First-principles data

Compound & Method & Remark & Electron barrier from the lower sheet into the upper [eV] \\
\hline
bilayer with arsenene on top of GaSe & r²SCAN+rVV10 with HSE06 band edges & - & -0.197 \\
MoSi2N4 on MoSTe & r²SCAN+rVV10 with HSE06 band edges & - & -0.382 \\
bilayer with HfSeS on top of MoTeSe & r²SCAN+rVV10 with HSE06 band edges & - & -0.529 \\
PtTeSe on MoSeS & r²SCAN+rVV10 with HSE06 band edges & - & -0.182 \\
ZrSSe on MoSeS & r²SCAN+rVV10 with HSE06 band edges & - & -0.591 \\
bilayer with GeI2 on top of HfS3 & r²SCAN+rVV10 with HSE06 band edges & - & 1.035 \\
bilayer with Mo0.75W0.25Te2 on top of PtTe2 & r²SCAN+rVV10 with HSE06 band edges & - & 0.171 \\
bilayer with ZrSe2 on top of In2Se3-oct & r²SCAN+rVV10 with HSE06 band edges & - & 0.438 \\
bilayer with TeO2 on top of GaS & r²SCAN+rVV10 with HSE06 band edges & - & 0.588 \\
bilayer with WSSe on top of PtSTe & r²SCAN+rVV10 with HSE06 band edges & - & 0.417 \\
bilayer with PtSSe on top of PtTeSe & r²SCAN+rVV10 with HSE06 band edges & - & 0.546 \\
SnSb2Te4 on PtSTe & r²SCAN+rVV10 with HSE06 band edges & - & -0.611 \\
bilayer with GeH on top of MoSi2N4 & r²SCAN+rVV10 with HSE06 band edges & - & 0.395 \\
bilayer with WSe2 on top of SnS & r²SCAN+rVV10 with HSE06 band edges & - & -0.529 \\
bilayer with SnS on top of ZrNBr & r²SCAN+rVV10 with HSE06 band edges & - & 1.486 \\
bilayer with In2Se3-tet on top of SnSe2 & r²SCAN+rVV10 with HSE06 band edges & unreliable, as it has next to no gap & 1.008 \\
WTe2 on HfS2 & r²SCAN+rVV10 with HSE06 band edges & unreliable, as it has next to no gap & 1.150 \\
bilayer with In2Se3-oct on top of phosphorene & r²SCAN+rVV10 with HSE06 band edges & unreliable, as it has next to no gap & -1.219 \\
bilayer with MoSTe on top of WTeSe & r²SCAN+rVV10 with HSE06 band edges & - & 0.588 \\
bilayer with SnS on top of WTeS & r²SCAN+rVV10 with HSE06 band edges & - & 1.281 \\
MoS2 on MgPSe3 & r²SCAN+rVV10 with HSE06 band edges & - & -0.599 \\
bilayer with GaS on top of ZrSe2 & r²SCAN+rVV10 with HSE06 band edges & - & 1.377 \\
bilayer with PtSSe on top of Mo0.75W0.25Te2 & r²SCAN+rVV10 with HSE06 band edges & - & -0.203 \\
bilayer with WSeS on top of HfSe2 & r²SCAN+rVV10 with HSE06 band edges & - & 0.741 \\
bilayer with PtSeS on top of PdS2 & r²SCAN+rVV10 with HSE06 band edges & - & -0.484 \\
bilayer with SnS on top of GaSe & r²SCAN+rVV10 with HSE06 band edges & - & 0.414 \\
bilayer with PtSeTe on top of Mo0.5W0.5S2 & r²SCAN+rVV10 with HSE06 band edges & - & 0.230 \\
bilayer with WTe2 on top of Mo0.75W0.25Se2 & r²SCAN+rVV10 with HSE06 band edges & - & 0.150 \\
bilayer with ZrSe2 on top of SnS2 & r²SCAN+rVV10 with HSE06 band edges & - & -0.003 \\
bilayer with HfNI on top of ZrS3 & r²SCAN+rVV10 with HSE06 band edges & - & 0.763 \\
bilayer with MoSi2N4 on top of SnS & r²SCAN+rVV10 with HSE06 band edges & - & -0.711 \\
bilayer with Mo0.5W0.5S2 on top of HfSe2 & r²SCAN+rVV10 with HSE06 band edges & - & 0.737 \\